Calculated properties

1. tetragonal Hf2In(103) surface [I4/mmm], top layer Hf2In, then Hf2In: DFT (r2SCAN) workfunction 4.32 eV
2. monoclinic Ca5O6V [C2/m]: r²SCAN+U net magnetic moment μ 0.00 μB/atom
3. ScTiCu4Ga2 [P4/mmm], (001) surface, ending in ScGa over 2 Cu: DFT (r2SCAN) workfunction 3.51 eV
4. orthorhombic As2Sc5Se(011) surface [Pnma], top layer As, then Sc: DFT (r2SCAN) surface formation energy 0.93 J/m²
5. stannite Cu2HgSe4Sn(110) surface [I-42m], top layer Cu2Se2, then HgSnSe2: DFT (r2SCAN) workfunction 5.42 eV
6. monoclinic Br2FTl [C2/m]: r²SCAN+rVV10 exfoliation energy 8.6 meV/Å², energy per atom required to isolate a layer from the bulk 40 meV atom⁻¹, exfoliation energy for a more favorable stacking order 9.5 meV/Å²
7. rhombohedral CuGdO2(01-12) surface [R-3m], top layer O, then GdCu, from the bulk band edges: hybrid DFT (HSE06) electron affinity χ 1.44 eV
8. tetragonal NbPt2Ti5(001) surface [P-4m2], top layer half a plane of Ti, then Ti2Pt: DFT (r2SCAN) displacement of surface titanium atoms away from the middle of the slab -0.08 Å
9. orthorhombic AgAu2 [Immm], dilute Te impurity: DFT (r2SCAN) (remark: it replaces Au) solution energy referenced to the solute chemical potential at saturation 1.06 eV, ΔV 10.1 Å³ per solute atom
10. orthorhombic MnCuAs (copper manganese arsenide) [Pnma], (001) surface plane, top layer Mn, then As: DFT (r2SCAN) displacement of surface manganese atoms away from the middle of the slab -0.30 Å
11. monoclinic CuInS3Sr [P21/m], Sn_In: r²SCAN with HSE06 band edges (+1/0) defect level above the top of the valence band 0.86 eV, (+1/0) defect level below the bottom of the conduction band 0.81 eV, (0/-1) defect level above the top of the valence band 0.87 eV, (0/-1) defect level below the bottom of the conduction band 0.79 eV
12. zinc-blende gallium monoarsenide, He_i diffusion, q = 0: RPA+ on HSE06's orbitals migration energy barrier for 3D percolation 0.69 eV
13. hexagonal CuGeSe7Y3 [P63], Cu_Y: DD-RSH-CAM (remark: further charges may be stable) (-1/-2) defect level above the top of the valence band 1.61 eV, (-1/-2) defect level below the bottom of the conduction band 0.71 eV
14. trigonal Al2Ga2LaSc(10-11) surface [P-3m1], top layer half a plane of Sc, then Ga: DFT (r2SCAN) displacement of surface scandium atoms away from the middle of the slab -0.11 Å
15. monoclinic InNb3O9(001) surface [P21], top layer 2 O, then In, O and O: DFT (r2SCAN) calculated Eg,surf 2.90 eV
16. calcite-type gallium orthoborate(10-14) surface, top layer O, then GaBO: DFT (r2SCAN) ESS − EV (filled surface states) 0.74 eV, surface LUMO depth below the bulk conduction band minimum 0.29 eV, isotropic part of the surface stress tensor (positive for tension) 2.7 N/m